Relaxed structures from a DFT study of an O vacancy holding one H in amorphous In-W oxide (In:W = 5:1)

They can include metastable forms and reference structures, such as a clean host or a free molecule. Learned potentials proposed many of the starting structures, and made any amorphous part.

A periodic cell (HIn50O104W10, charge +1), relaxed in r2SCAN:
165
Lattice="13.1715 0 0 0 13.1715 0 0 0 13.1715" pbc="T T T"
W 6.545 10.045 0.101
O 8.179 10.959 0.063
In 8.201 2.771 0.187
In 1.808 10.592 0.236
In 1.579 0.715 0.469
O 2.401 3.115 0.593
O 9.662 4.162 0.596
In 11.794 9.378 0.579
O 6.531 0.474 0.687
O 3.298 12.484 0.725
O 12.757 1.68 0.874
In 0.53 6.25 0.989
O 12.278 4.785 1.055
In 6.19 7.063 1.115
O 3.931 6.823 1.159
In 8.619 12.665 1.259
O 5.659 10.912 1.376
O 4.458 1.832 1.53
O 7.396 8.762 1.526
O 6.85 3.158 1.699
O 13.075 10.77 1.677
O 10.154 6.83 1.79
O 13.002 8.021 1.867
O 2.591 9.986 2.054
W 6.09 1.368 2.328
O 10.423 13.131 2.306
In 10.431 4.865 2.443
O 1.522 1.01 2.537
O 1.835 5.691 2.546
O 10.609 9.728 2.532
In 3.946 11.54 2.526
W 12.605 2.095 2.619
In 2.833 2.699 2.654
O 5.683 5.88 2.731
O 7.911 1.089 2.785
W 3.665 6.054 2.841
O 11.034 2.871 2.902
O 8.059 11.52 2.926
In 11.676 11.67 2.941
O 0.66 3.323 3.241
In 8.566 9.507 3.188
O 5.465 13.029 3.223
In 11.354 7.807 3.285
In 0.932 9.679 3.254
In 6.706 4.306 3.55
O 3.76 4.336 3.659
O 8.613 5.082 3.735
O 12.471 0.796 3.84
O 5.696 2.431 3.869
O 11.633 5.81 3.942
O 3.671 7.263 4.026
In 9.519 0.59 4.08
O 9.361 7.687 4.238
O 4.807 10.334 4.181
In 0.365 5.114 4.293
O 0.237 11.526 4.311
O 3.019 12.05 4.394
In 6.626 11.705 4.487
In 1.424 0.191 4.591
O 3.129 1.952 4.599
O 1.078 6.992 4.713
O 12.589 8.93 4.669
O 10.672 11.984 4.927
O 2.201 9.476 5.122
O 7.904 10.081 5.186
W 9.027 6.215 5.342
W 4.474 2.872 5.524
O 7.981 13.156 5.51
O 5.735 4.18 5.568
W 3.597 10.536 5.584
O 10.145 1.78 5.687
In 12.131 10.699 5.84
O 7.341 6.167 5.921
O 9.934 4.764 5.954
O 0.671 1.339 6.205
O 13.165 4.242 6.182
W 0.676 7.936 6.206
O 5.43 11.55 6.271
In 9.062 11.489 6.302
O 5.185 1.53 6.39
In 11.796 0.843 6.568
O 9.686 7.145 6.801
O 4.255 9.233 6.799
O 3.331 3.491 6.851
O 12.479 7.051 6.884
O 2.891 11.685 6.943
O 0.361 9.615 7
In 8.563 1.414 7.116
In 11.578 5.185 7.12
O 2 7.436 7.245
O 10.537 10.231 7.23
In 1.267 3.026 7.343
O 12.616 12.206 7.34
In 4.904 13.021 7.642
In 6.02 9.903 7.724
O 9.969 13.081 7.707
In 6.652 5.982 7.878
In 9.126 8.804 7.898
O 4.64 6.182 8.048
O 7.94 10.708 8.014
H 11.903 2.264 8.142
O 6.87 0.62 8.235
O 7.144 8.071 8.18
In 1.152 11.139 8.192
O 8.386 2.954 8.535
In 3.543 7.94 8.536
O 1.687 4.623 8.707
In 3.739 4.495 8.843
In 11.081 11.655 8.838
O 3.709 1.12 8.877
O 10.825 5.309 8.974
O 5.44 11.562 9.093
O 1.211 1.922 9.252
O 2.399 9.822 9.264
In 7.461 12.134 9.531
O 5.55 3.815 9.569
O 5.085 8.984 9.554
O 7.633 5.839 9.747
O 12.687 10.541 9.696
O 1.369 12.552 9.718
In 6.792 2.167 9.765
O 9.825 8.638 9.808
In 12.375 2.192 9.995
In 9.279 4.253 9.954
W 2.454 0.712 10.118
O 2.543 7.161 10.22
In 11.011 7.049 10.312
O 13.011 7.117 10.283
O 9.436 11.685 10.289
In 6.681 7.84 10.367
O 11.697 0.159 10.451
In 4.075 10.574 10.517
In 1.136 5.453 10.592
In 1.064 8.778 10.59
O 7.62 0.564 10.843
O 10.479 2.639 10.949
O 3.051 4.072 11.028
O 3.606 12.62 10.987
O 12.982 3.859 11.148
O 5.15 6.595 11.104
In 9.729 0.56 11.221
O 7.706 3.396 11.4
In 6.32 4.949 11.368
O 10.2 5.525 11.511
In 12.569 11.601 11.51
O 7.572 9.153 11.637
In 9.511 9.925 11.564
O 2.197 1.579 11.744
O 4.798 1.856 11.837
O 2.931 9.456 11.97
O 5.691 11.145 11.95
In 3.536 7.392 12.19
O 0.229 9.608 12.313
W 3.678 3.17 12.44
O 10.537 8.21 12.425
In 11.4 3.979 12.506
O 1.694 6.318 12.521
O 0.947 12.309 12.567
O 10.932 11.042 12.652
In 4.928 13.028 12.651
O 7.374 6.118 12.901
O 4.893 4.338 12.979
O 5.431 8.583 12.978
In 9.357 6.579 13.13
O 9.273 1.018 13.162

A periodic cell (HIn50O104W10, charge +1), relaxed in HSE06:
165
Lattice="13.1715 0 0 0 13.1715 0 0 0 13.1715" pbc="T T T"
W 6.538 10.057 0.113
O 8.158 10.97 0.071
In 8.213 2.783 0.183
In 1.796 10.579 0.236
In 1.577 0.707 0.473
O 2.427 3.062 0.586
O 9.671 4.165 0.584
In 11.795 9.363 0.556
O 6.511 0.458 0.716
O 3.286 12.496 0.755
O 12.777 1.672 0.889
O 12.271 4.815 0.997
In 0.531 6.251 0.976
O 3.96 6.826 1.132
In 6.206 7.076 1.104
In 8.592 12.671 1.275
O 5.629 10.89 1.378
O 7.384 8.778 1.529
O 4.479 1.821 1.595
O 6.877 3.127 1.704
O 13.043 10.747 1.677
O 10.12 6.814 1.787
O 12.981 8.013 1.826
O 2.56 10.014 2.06
O 10.395 13.101 2.316
W 6.101 1.351 2.353
In 10.435 4.865 2.431
O 1.523 1.018 2.548
O 1.85 5.734 2.518
O 10.589 9.702 2.523
In 3.934 11.541 2.549
W 12.639 2.1 2.621
In 2.849 2.685 2.66
O 5.696 5.87 2.69
O 7.911 1.073 2.819
W 3.677 6.056 2.808
O 11.085 2.894 2.878
O 8.026 11.51 2.923
In 11.636 11.633 2.921
O 0.686 3.337 3.234
In 11.355 7.797 3.25
In 8.559 9.515 3.186
O 5.47 13.024 3.245
In 0.915 9.705 3.254
In 6.715 4.311 3.53
O 3.762 4.345 3.598
O 12.469 0.807 3.826
O 8.613 5.078 3.762
O 5.735 2.434 3.887
O 11.693 5.811 3.858
O 3.708 7.248 3.993
In 9.519 0.55 4.095
O 9.372 7.675 4.231
O 4.788 10.362 4.204
In 0.38 5.106 4.3
O 0.199 11.524 4.295
O 2.988 12.045 4.403
In 6.612 11.692 4.501
In 1.393 0.17 4.588
O 3.165 1.97 4.605
O 12.608 8.911 4.648
O 1.115 6.953 4.758
O 10.636 11.908 4.889
O 2.202 9.464 5.121
O 7.89 10.08 5.171
W 9.027 6.24 5.35
W 4.5 2.87 5.524
O 5.704 4.206 5.534
O 7.99 13.134 5.528
W 3.569 10.531 5.604
O 10.164 1.739 5.689
In 12.114 10.697 5.83
O 10.011 4.844 5.926
O 7.346 6.142 5.931
O 0.675 1.344 6.193
O 0.019 4.241 6.197
W 0.665 7.939 6.195
In 9.055 11.466 6.291
O 5.398 11.569 6.293
O 5.227 1.562 6.411
In 11.818 0.868 6.617
O 9.608 7.199 6.798
O 4.26 9.242 6.806
O 3.354 3.479 6.855
O 12.466 7.058 6.855
O 2.829 11.631 6.931
O 0.332 9.62 6.976
In 8.593 1.4 7.119
In 11.624 5.179 7.143
O 10.523 10.238 7.233
In 1.301 3.018 7.34
O 1.962 7.484 7.275
O 12.602 12.204 7.324
In 4.969 13.052 7.659
O 9.981 13.079 7.708
In 5.998 9.934 7.753
In 6.657 6.078 7.869
In 9.115 8.835 7.937
O 7.929 10.724 8.005
O 4.649 6.188 8.078
O 6.905 0.634 8.242
H 11.912 2.267 8.151
O 7.132 8.123 8.227
In 1.113 11.109 8.206
O 8.423 2.952 8.526
In 3.532 7.941 8.541
O 1.722 4.61 8.707
In 3.766 4.482 8.834
In 11.068 11.656 8.831
O 3.694 1.067 8.869
O 10.809 5.341 8.956
O 5.467 11.582 9.117
O 1.209 1.902 9.235
O 2.374 9.822 9.293
In 7.491 12.149 9.53
O 5.519 3.761 9.638
O 5.054 8.998 9.561
O 7.603 5.842 9.729
O 12.655 10.574 9.694
O 1.36 12.543 9.711
In 6.846 2.189 9.756
O 9.858 8.648 9.814
In 9.284 4.27 9.94
In 12.396 2.184 10.015
W 2.445 0.686 10.11
O 2.551 7.16 10.224
In 11.025 7.058 10.315
O 13.019 7.112 10.285
O 9.445 11.687 10.291
In 6.643 7.863 10.404
O 11.7 0.179 10.486
In 4.065 10.578 10.532
In 1.15 5.45 10.58
In 1.088 8.749 10.617
O 7.669 0.589 10.813
O 10.493 2.656 10.942
O 3.03 4.05 11.023
O 3.581 12.606 10.997
O 12.976 3.875 11.117
O 5.151 6.597 11.122
In 9.745 0.579 11.235
O 7.725 3.42 11.4
In 6.322 4.952 11.359
O 10.198 5.537 11.491
In 12.566 11.603 11.511
O 7.565 9.194 11.618
In 9.51 9.922 11.56
O 2.168 1.556 11.72
O 4.758 1.813 11.867
O 2.937 9.445 11.989
O 5.667 11.153 11.975
In 3.534 7.382 12.195
O 0.234 9.608 12.298
W 3.668 3.151 12.417
O 10.525 8.202 12.424
In 11.399 4.005 12.475
O 1.689 6.326 12.509
O 10.938 11.011 12.635
O 0.928 12.293 12.6
In 4.902 13.01 12.684
O 4.887 4.303 12.946
O 7.379 6.139 12.884
O 5.463 8.589 12.959
In 9.363 6.564 13.122
O 9.241 1.012 13.164

A periodic cell (HIn50O104W10, net moment 1 μB), relaxed in r2SCAN:
165
Lattice="13.1715 0 0 0 13.1715 0 0 0 13.1715" pbc="T T T"
O 7.531 5.958 0.134
O 8.373 10.863 0.098
In 8.175 2.706 0.255
In 12.149 9.496 0.367
O 6.213 0.546 0.587
In 1.419 0.69 0.627
O 2.423 3.686 0.627
O 9.798 3.831 0.692
O 12.625 1.828 0.983
O 12.273 4.999 1.027
In 0.663 6.298 1.013
O 5.628 10.973 1.002
O 3.164 12.584 1.026
In 8.611 12.589 1.285
O 4.328 6.893 1.357
O 4.328 2.104 1.519
In 6.48 7.101 1.481
O 10.058 7.014 1.638
O 6.769 3.22 1.675
O 7.485 8.889 1.679
O 12.946 10.872 1.727
O 13.009 8.092 1.811
O 2.569 9.977 1.87
W 5.932 1.431 2.191
In 10.262 5.053 2.289
O 10.333 0.052 2.412
O 2.165 5.862 2.364
O 7.807 1.117 2.538
In 4.013 11.405 2.486
O 1.423 1.299 2.583
In 2.744 3.044 2.637
W 12.591 2.307 2.711
O 10.469 9.923 2.882
W 3.834 6.15 3.044
In 11.567 11.74 3.003
O 11.123 3.196 3.092
O 5.844 5.962 3.097
In 0.912 9.726 3.101
O 7.976 11.625 3.067
O 0.642 3.633 3.202
In 11.218 7.992 3.164
O 5.381 13.097 3.156
In 8.458 9.577 3.429
In 6.846 4.255 3.658
O 8.713 5.04 3.796
O 5.724 2.478 3.856
O 3.834 4.452 3.875
O 11.295 6.037 3.932
In 9.154 0.618 4.042
O 12.503 1.056 4.024
O 3.701 7.398 4.185
O 9.182 7.697 4.202
O 4.745 10.322 4.189
O 0.184 11.601 4.275
In 1.459 0.198 4.396
O 3.007 12.036 4.356
O 3.146 2.076 4.488
In 12.99 5.088 4.478
O 0.976 6.798 4.503
In 6.441 11.809 4.549
O 12.646 8.913 4.621
O 2.117 9.473 5.025
O 10.688 12.252 5.099
W 9.288 6.21 5.417
O 7.714 10.204 5.381
O 9.667 1.968 5.544
W 4.511 2.892 5.476
O 7.748 0.033 5.585
W 3.447 10.564 5.591
O 5.925 4.08 5.753
In 12.217 10.756 5.853
O 10.274 4.802 6.02
W 0.661 7.767 6.018
O 13.048 3.876 6.12
In 11.438 0.946 6.176
O 7.744 5.962 6.241
O 1.227 0.985 6.296
O 5.12 1.469 6.283
O 5.217 11.619 6.284
In 8.969 11.648 6.38
O 10.045 7.358 6.625
O 3.391 3.566 6.79
O 12.691 6.633 6.753
O 4.199 9.33 6.775
O 2.44 11.592 6.904
O 2.107 7.448 6.969
O 0.123 9.336 6.992
In 8.316 1.608 7.149
In 1.4 2.953 7.149
O 10.55 10.45 7.198
In 11.733 4.837 7.465
O 12.94 12.146 7.45
In 6.141 9.912 7.556
O 9.9 0.162 7.68
In 5.028 13.099 7.694
In 9.288 8.863 7.821
In 6.653 5.028 7.882
O 4.829 6.102 7.887
W 1.527 13.141 8.018
O 7.361 8.23 8.07
O 7.923 10.93 8.093
O 3.177 0.659 8.25
H 11.718 3.026 8.33
O 6.792 0.782 8.4
O 8.109 3.318 8.414
In 3.668 7.783 8.369
In 0.757 10.304 8.647
O 0.671 1.465 8.706
O 1.528 4.33 8.669
In 10.984 11.928 8.804
In 3.619 4.728 8.894
O 10.756 5.469 9.084
O 5.353 11.574 9.074
O 5.451 3.789 9.257
O 5.207 8.882 9.338
O 2.407 9.361 9.372
O 1.396 12.156 9.525
O 9.918 8.645 9.747
O 7.619 5.781 9.774
O 12.207 10.541 9.771
In 7.31 12.073 9.775
In 12.251 2.267 9.938
O 2.756 6.559 9.907
In 9.222 4.351 10.021
In 6.544 2.216 10.052
In 6.916 7.812 10.104
O 13.151 6.997 10.291
O 9.4 11.766 10.326
O 11.659 0.253 10.394
In 11.129 7.113 10.391
In 4.25 10.32 10.457
In 1.121 5.241 10.562
O 7.59 0.616 10.898
O 10.374 2.699 10.917
O 2.878 3.956 10.988
In 1.521 8.217 11.01
O 5.36 6.678 11.055
In 9.675 0.607 11.226
O 12.965 3.75 11.232
In 12.678 11.724 11.408
O 7.692 3.434 11.469
In 9.709 9.971 11.464
O 6.343 10.689 11.477
In 6.505 5.115 11.647
O 10.143 5.646 11.633
O 4.972 2.06 11.687
O 3.584 11.773 11.663
O 8.05 8.61 11.823
O 3.252 9.043 11.983
O 0.576 9.733 12.14
O 10.906 8.308 12.295
O 2.708 1.503 12.436
W 3.584 3.231 12.453
In 11.357 4.08 12.539
O 1.803 6.524 12.457
In 3.944 7.123 12.473
In 4.434 0.176 12.615
O 11.085 11.098 12.588
O 0.898 12.363 12.636
O 4.843 4.506 12.823
In 9.247 7.103 12.947
O 5.739 8.456 13.052
W 6.7 9.989 13.148
In 2.275 10.762 13.073
O 9.189 0.922 13.17

A periodic cell (HIn50O104W10, net moment 1 μB), relaxed in HSE06:
165
Lattice="13.1715 0 0 0 13.1715 0 0 0 13.1715" pbc="T T T"
O 9.167 0.9 0.003
O 8.37 10.855 0.115
In 8.206 2.703 0.247
O 7.544 5.986 0.152
In 12.178 9.483 0.327
O 6.208 0.525 0.594
In 1.423 0.655 0.648
O 2.486 3.705 0.662
O 9.813 3.842 0.686
O 12.651 1.789 1.007
O 12.291 5.021 0.977
In 0.664 6.32 0.982
O 5.622 10.948 1.001
O 3.169 12.566 1.026
O 4.342 6.872 1.327
In 8.585 12.577 1.303
O 4.351 2.078 1.505
In 6.476 7.116 1.486
O 10.06 7.002 1.638
O 6.806 3.178 1.668
O 7.478 8.888 1.69
O 12.875 10.831 1.75
O 12.994 8.091 1.793
O 2.532 9.998 1.865
W 5.941 1.405 2.189
In 10.264 5.049 2.296
O 10.294 0.006 2.441
O 2.149 5.961 2.357
In 3.993 11.397 2.499
O 7.795 1.085 2.56
O 1.436 1.271 2.602
In 2.778 2.989 2.639
W 12.621 2.295 2.715
W 3.825 6.15 3.018
O 10.448 9.894 3.016
In 11.527 11.707 3.025
O 11.162 3.194 3.058
O 5.835 5.938 3.055
In 0.892 9.729 3.099
O 7.945 11.596 3.069
O 0.67 3.616 3.2
In 11.221 7.977 3.153
O 5.383 13.096 3.155
In 8.43 9.559 3.45
In 6.839 4.247 3.617
O 5.72 2.482 3.831
O 3.805 4.457 3.823
O 8.704 5.024 3.799
O 11.35 6.025 3.883
O 12.501 1.061 4.02
In 9.132 0.601 4.06
O 3.749 7.377 4.171
O 9.135 7.651 4.186
O 4.746 10.351 4.187
O 0.155 11.595 4.273
In 1.441 0.173 4.419
In 13.033 5.087 4.443
O 2.991 12.03 4.357
O 3.19 2.06 4.48
O 1.01 6.772 4.577
O 12.675 8.895 4.623
In 6.431 11.791 4.554
O 2.14 9.475 5.017
O 10.683 12.252 5.126
W 9.223 6.214 5.415
O 7.714 10.196 5.389
W 4.524 2.895 5.465
O 7.745 0.005 5.593
O 9.627 1.948 5.557
W 3.441 10.566 5.605
O 5.916 4.092 5.702
In 12.213 10.768 5.861
O 10.241 4.828 5.99
W 0.648 7.786 6.035
O 13.056 3.957 6.14
In 11.396 0.954 6.192
O 1.235 1.031 6.287
O 5.146 1.512 6.309
O 7.702 5.966 6.253
O 5.214 11.629 6.288
In 8.963 11.632 6.38
O 9.986 7.364 6.606
O 3.381 3.593 6.729
O 12.668 6.698 6.795
O 4.228 9.336 6.766
O 2.452 11.56 6.887
O 2.08 7.5 7.003
O 0.128 9.379 6.984
In 1.408 3.002 7.122
In 8.298 1.591 7.169
O 10.547 10.461 7.21
In 11.685 4.891 7.426
O 12.989 12.187 7.423
In 6.143 9.922 7.577
O 9.893 0.159 7.695
In 5.024 13.104 7.686
In 9.307 8.86 7.844
In 6.644 5.001 7.896
O 4.844 6.103 7.921
W 1.492 0.032 8.018
O 7.383 8.277 8.131
O 7.913 10.957 8.09
O 3.164 0.655 8.19
H 11.713 3.033 8.308
O 6.771 0.792 8.41
O 8.113 3.327 8.394
In 3.67 7.785 8.36
In 0.814 10.353 8.607
O 0.666 1.496 8.719
O 1.593 4.291 8.698
In 10.962 11.928 8.818
In 3.64 4.734 8.917
O 10.742 5.46 9.08
O 5.361 11.581 9.078
O 5.437 3.739 9.205
O 5.192 8.878 9.349
O 2.408 9.369 9.375
O 1.435 12.194 9.497
O 10.019 8.673 9.733
O 12.273 10.617 9.733
O 7.593 5.768 9.788
In 7.314 12.086 9.767
In 12.21 2.296 9.925
O 2.749 6.565 9.886
In 9.202 4.347 10.009
In 6.513 2.208 10.08
In 6.878 7.794 10.12
O 13.152 6.97 10.328
O 9.399 11.759 10.334
O 11.645 0.277 10.403
In 11.137 7.095 10.393
In 4.25 10.334 10.449
In 1.137 5.233 10.556
O 7.618 0.626 10.865
O 10.354 2.712 10.919
O 2.897 3.981 11.046
In 1.526 8.213 10.983
O 5.351 6.648 11.094
In 9.676 0.609 11.237
O 12.942 3.77 11.204
In 12.679 11.745 11.402
O 7.679 3.429 11.473
In 9.713 9.956 11.452
O 6.348 10.695 11.495
O 10.123 5.656 11.62
O 4.939 2.001 11.653
In 6.536 5.127 11.697
O 3.589 11.766 11.671
O 8.064 8.602 11.794
O 3.253 9.056 11.965
O 0.593 9.719 12.124
O 10.905 8.297 12.298
O 1.821 6.548 12.449
O 2.692 1.51 12.477
W 3.6 3.213 12.478
In 11.352 4.12 12.519
In 3.939 7.166 12.477
In 4.419 0.168 12.627
O 11.102 11.064 12.55
O 0.882 12.331 12.668
O 4.918 4.397 12.829
In 9.257 7.11 12.951
O 5.76 8.461 13.043
In 2.283 10.748 13.058
W 6.702 9.996 13.151

A periodic cell (HIn50O104W10, charge -1), relaxed in r2SCAN:
165
Lattice="13.1715 0 0 0 13.1715 0 0 0 13.1715" pbc="T T T"
W 6.481 10.02 0.121
O 8.123 10.929 0.073
In 8.222 2.75 0.153
In 1.782 10.552 0.222
In 1.55 0.661 0.433
O 2.428 3.202 0.588
O 9.695 4.113 0.565
In 11.779 9.316 0.571
O 6.529 0.427 0.657
O 3.279 12.444 0.698
O 12.751 1.653 0.825
O 12.308 4.696 1.013
In 0.503 6.208 0.974
In 6.178 7.034 1.122
O 3.925 6.771 1.152
In 8.622 12.628 1.257
O 4.468 1.824 1.401
O 5.625 10.869 1.425
O 7.356 8.727 1.548
O 6.887 3.124 1.681
O 10.189 6.777 1.737
O 13.064 10.733 1.666
O 12.997 7.993 1.84
O 2.563 9.968 2.053
W 6.109 1.343 2.285
O 10.413 13.112 2.305
In 10.452 4.822 2.42
O 1.541 0.975 2.486
O 1.835 5.712 2.532
O 10.573 9.675 2.48
In 3.897 11.545 2.521
W 12.613 2.091 2.573
In 2.858 2.653 2.599
O 5.687 5.825 2.735
O 7.886 1.043 2.812
W 3.678 6.027 2.845
O 11.021 2.825 2.883
O 8.026 11.478 2.894
In 11.639 11.608 2.908
O 0.671 3.309 3.163
In 8.541 9.466 3.192
O 5.427 13.029 3.185
In 11.336 7.782 3.264
In 0.907 9.662 3.262
In 6.759 4.266 3.55
O 3.712 4.323 3.663
O 12.494 0.791 3.786
O 5.608 2.429 3.765
O 8.678 4.967 3.776
O 11.731 5.796 3.795
O 3.695 7.24 4.028
In 9.591 0.537 4.129
O 9.327 7.589 4.144
In 0.453 5.153 4.223
O 4.766 10.349 4.171
O 0.2 11.531 4.299
O 2.98 12.071 4.395
In 6.599 11.703 4.452
In 1.368 0.212 4.597
O 3.07 1.964 4.564
O 1.063 7.105 4.643
O 12.523 8.962 4.652
O 10.54 11.794 4.816
O 2.174 9.513 5.123
O 7.823 10.04 5.146
W 9.127 6.172 5.38
W 4.45 2.841 5.475
O 5.765 4.1 5.507
O 7.973 13.133 5.474
W 3.571 10.568 5.584
O 10.23 1.602 5.819
In 12.074 10.749 5.837
O 10.225 4.873 5.952
O 7.484 5.906 6.05
O 0.19 4.349 6.075
W 0.627 7.969 6.172
O 0.772 1.367 6.256
O 5.119 1.437 6.265
In 8.995 11.42 6.284
O 5.405 11.545 6.257
O 9.644 7.307 6.683
O 12.439 7.054 6.824
O 4.215 9.236 6.793
O 3.405 3.498 6.851
In 11.953 1.113 7.042
O 0.319 9.644 6.976
O 2.869 11.701 6.955
In 8.561 1.402 7.116
O 1.952 7.455 7.212
O 10.503 10.224 7.245
In 1.324 3.136 7.322
In 11.777 5.131 7.337
O 12.51 12.216 7.362
In 4.882 13.01 7.645
In 5.968 9.87 7.738
In 6.686 5.892 7.962
O 4.67 6.219 8.033
In 9.094 8.786 7.966
O 7.884 10.594 7.972
O 9.485 12.861 7.957
O 6.784 0.723 8.172
O 7.113 8.01 8.21
In 1.093 11.162 8.196
O 8.391 2.995 8.507
H 12.53 3.941 8.465
In 3.501 7.933 8.508
O 1.793 4.71 8.7
O 10.446 5.662 8.848
O 3.767 1.15 8.893
In 3.8 4.533 8.861
In 11.013 11.619 8.864
O 5.499 11.569 9.083
O 2.369 9.839 9.239
O 1.32 2.038 9.277
In 7.621 12.217 9.313
O 5.648 3.903 9.474
O 5.031 8.981 9.557
O 1.375 12.638 9.648
In 6.799 2.188 9.748
In 12.282 2.215 9.722
O 12.694 10.526 9.701
O 9.835 8.729 9.848
In 9.281 4.301 9.939
O 7.622 5.876 9.861
W 2.461 0.782 10.094
O 12.985 7.096 10.222
O 2.517 7.176 10.209
In 10.973 7.099 10.34
In 6.623 7.839 10.369
O 9.415 11.617 10.368
O 11.656 0.083 10.456
In 1.024 8.778 10.55
In 4.051 10.603 10.484
In 1.119 5.431 10.575
O 7.659 0.568 10.747
O 10.467 2.638 10.886
O 3.128 4.054 11.049
O 3.598 12.62 10.962
O 12.979 3.809 11.061
O 5.115 6.572 11.127
In 9.729 0.552 11.194
O 7.707 3.393 11.389
In 6.329 4.952 11.403
O 10.271 5.486 11.515
In 12.499 11.569 11.531
In 9.44 9.915 11.635
O 7.527 9.069 11.704
O 2.265 1.566 11.791
O 4.869 1.859 11.779
O 2.905 9.454 11.944
O 5.617 11.096 11.996
In 3.501 7.395 12.181
O 0.197 9.562 12.301
O 10.507 8.173 12.409
W 3.732 3.143 12.466
In 11.443 3.897 12.457
O 1.663 6.311 12.5
O 0.93 12.258 12.526
In 4.896 13.036 12.617
O 10.902 10.997 12.726
O 4.955 4.31 13.002
O 7.376 6.051 12.958
O 5.369 8.551 13.015
O 9.26 0.979 13.146
In 9.364 6.503 13.107

A periodic cell (HIn50O104W10, charge -1), relaxed in HSE06:
165
Lattice="13.1715 0 0 0 13.1715 0 0 0 13.1715" pbc="T T T"
W 6.483 10.031 0.131
O 8.114 10.934 0.083
In 8.228 2.761 0.156
In 1.777 10.543 0.225
In 1.553 0.664 0.44
In 11.784 9.307 0.547
O 2.43 3.113 0.581
O 9.701 4.116 0.552
O 6.505 0.422 0.69
O 3.275 12.468 0.732
O 12.766 1.636 0.845
O 12.295 4.739 0.939
In 0.514 6.208 0.958
O 3.944 6.786 1.138
In 6.196 7.044 1.104
In 8.595 12.639 1.273
O 5.604 10.855 1.421
O 4.49 1.817 1.515
O 7.349 8.739 1.553
O 6.91 3.101 1.693
O 13.034 10.71 1.676
O 10.126 6.768 1.751
O 12.976 7.979 1.792
O 2.539 10.004 2.062
W 6.118 1.331 2.32
O 10.393 13.084 2.321
In 10.459 4.826 2.401
O 1.535 0.982 2.504
O 1.852 5.737 2.513
O 10.562 9.656 2.477
In 3.897 11.552 2.542
W 12.639 2.09 2.578
In 2.857 2.644 2.614
O 5.702 5.821 2.692
O 7.9 1.032 2.832
W 3.695 6.028 2.816
O 11.067 2.851 2.858
O 8.006 11.472 2.893
In 11.607 11.578 2.9
O 0.69 3.322 3.142
In 11.349 7.774 3.226
In 8.541 9.477 3.182
O 5.444 13.022 3.217
In 0.901 9.706 3.272
In 6.764 4.279 3.54
O 3.732 4.323 3.599
O 11.785 5.799 3.713
O 12.492 0.808 3.789
O 5.692 2.424 3.82
O 8.675 4.987 3.79
O 3.734 7.212 4.012
In 9.579 0.506 4.141
In 0.473 5.153 4.211
O 9.368 7.599 4.165
O 4.756 10.375 4.194
O 0.169 11.535 4.295
O 2.958 12.066 4.402
In 6.596 11.687 4.469
In 1.35 0.196 4.597
O 3.124 1.975 4.57
O 12.548 8.948 4.633
O 1.094 7.081 4.676
O 10.532 11.759 4.812
O 2.183 9.505 5.12
O 7.83 10.04 5.131
W 9.122 6.202 5.374
W 4.481 2.848 5.48
O 5.723 4.156 5.487
O 7.981 13.109 5.492
W 3.554 10.566 5.603
O 10.241 1.567 5.822
In 12.067 10.743 5.836
O 10.265 4.945 5.914
O 7.471 5.912 6.017
O 0.207 4.354 6.057
O 0.773 1.379 6.233
W 0.63 7.971 6.163
O 5.169 1.489 6.311
In 8.997 11.406 6.282
O 5.378 11.566 6.275
O 9.557 7.318 6.712
O 3.414 3.492 6.846
O 12.447 7.062 6.814
O 4.224 9.247 6.802
O 2.817 11.658 6.942
In 11.977 1.111 7.039
O 0.307 9.648 6.955
In 8.592 1.384 7.125
O 1.938 7.496 7.229
In 1.332 3.147 7.308
In 11.797 5.137 7.321
O 10.5 10.232 7.252
O 12.505 12.214 7.354
In 4.944 13.036 7.662
In 5.947 9.906 7.773
In 6.693 6.031 7.901
In 9.093 8.821 7.992
O 7.873 10.611 7.958
O 9.493 12.849 7.96
O 4.679 6.214 8.068
O 6.824 0.722 8.186
In 1.068 11.136 8.21
O 7.104 8.077 8.251
H 12.573 3.957 8.427
O 8.414 2.982 8.502
In 3.495 7.931 8.519
O 1.825 4.702 8.695
In 3.824 4.5 8.84
O 10.473 5.639 8.846
O 3.755 1.089 8.892
In 11.016 11.637 8.865
O 5.519 11.584 9.103
O 1.327 2.008 9.247
O 2.349 9.839 9.266
In 7.651 12.218 9.319
O 5.566 3.796 9.612
O 5.007 8.989 9.568
In 6.85 2.193 9.746
In 12.274 2.217 9.707
O 12.669 10.545 9.704
O 1.36 12.618 9.653
O 7.567 5.858 9.803
In 9.268 4.312 9.917
O 9.84 8.704 9.854
W 2.442 0.756 10.08
O 12.986 7.095 10.245
O 2.514 7.183 10.212
In 10.98 7.085 10.328
In 6.596 7.848 10.402
O 9.424 11.605 10.366
O 11.65 0.09 10.478
In 4.042 10.605 10.502
In 1.126 5.427 10.555
In 1.034 8.762 10.566
O 7.701 0.578 10.73
O 10.47 2.647 10.876
O 12.96 3.825 11.012
O 3.07 4.032 11.04
O 3.574 12.604 10.978
O 5.114 6.578 11.147
In 9.743 0.562 11.213
O 7.72 3.411 11.395
In 6.311 4.941 11.386
O 10.24 5.497 11.492
In 12.505 11.575 11.531
In 9.444 9.904 11.627
O 7.522 9.101 11.689
O 2.221 1.541 11.758
O 4.808 1.818 11.838
O 2.915 9.447 11.968
O 5.61 11.101 12.012
In 3.495 7.389 12.182
O 0.21 9.567 12.292
W 3.694 3.131 12.434
In 11.433 3.928 12.412
O 10.499 8.163 12.414
O 1.674 6.296 12.49
O 0.906 12.247 12.578
In 4.875 13.01 12.644
O 10.914 10.968 12.7
O 7.374 6.077 12.92
O 4.914 4.286 12.968
O 5.399 8.559 13.005
O 9.229 0.975 13.149
In 9.365 6.494 13.102
